ordered Sn0.125Ge0.75Si0.125 in Cm, +3% biaxial strain in (001), no Poisson relaxation | PET-OMAD-S (machine-learned potential) | energy relative to the unstrained cell: 17.96 meV/atom | mean in-plane stress, positive in tension: 3.731 GPa
Cu2InGaSe4 in I-4, (001)-plane biaxial strain: +2% | PET-MAD-S 1.6 (machine-learned potential) | energy relative to the unstrained cell: 3.506 meV/atom | mean in-plane stress, positive in tension: 1.195 GPa